Calculated properties

| Crystal | Space group | Functional | Net magnetic moment [μB per atom] |
|---|---|---|---|
| HgO<sub>8</sub>PuS<sub>2</sub> | C2/m | r2SCAN+rVV10 | 0.3 |